Calculations on Sn substituting for Al in TiNbRu4Al2 (R-3m) (1 in 8) with DFT-PBE (remark: doubtful) yield a density of states N(E) averaged over approximately EF ± 0.4 eV of 0.378 states/eV per atom. Calculations on WMoAl10 (P312, trigonal) with DFT-PBE yield a density of states N(E) averaged over approximately EF ± 0.4 eV of 0.186 states/eV per atom, a polycrystalline shear modulus in the Voigt-Reuss-Hill approximation of 97.97 GPa, an E_Hill of 232.5 GPa, a C11 of 239.4 GPa, a C12 of 60.79 GPa and a C13 of 59.19 GPa. Calculations on a neutral Mo interstitial in TaMoSe3Te (P3m1) (24-atom cell) with DFT-PBE (remark: doubtful: the average over energy may be far from the value at the Fermi level itself, and can even change the other way) yield a density of states N(E) averaged over approximately EF ± 0.4 eV of 0.473 states/eV per atom. With DFT-PBEsol, we obtain for a neutral Si interstitial in SnSiGe2 (Pm) (24-atom cell) a density of states N(E) averaged over approximately EF ± 0.4 eV of 0.162 states/eV per atom. With DFT-r2SCAN, we obtain for a (11-20) slab of NiAs-type CrTe (P63/mmc, hexagonal) (d_slab = 8.1 Å) a density of states N(E) averaged over approximately EF ± 0.4 eV of 0.362 states/eV per atom, a spin polarisation in the vicinity of the Fermi level of 84.19 % and a largest atomic spin magnetic moment of 3.710 Bohr magnetons. Calculations on Co9Cu5 (P3m1, trigonal) with DFT-PBEsol yield a density of states N(E) averaged over approximately EF ± 0.4 eV of 0.884 states/eV per atom, a spin polarisation in the vicinity of the Fermi level of -53.47 % and a largest atomic spin magnetic moment of 1.639 Bohr magnetons. Calculations on NbSn3S8 (P-3m1) with PBE+D3(BJ) (remark: doubtful) yield a density of states N(E) averaged over approximately EF ± 0.4 eV of 0.280 states/eV per atom. With PBE+D3(BJ), we obtain for WMoSe2Te2 (Pm, monoclinic) a density of states N(E) averaged over approximately EF ± 0.4 eV of 0.304 states/eV per atom.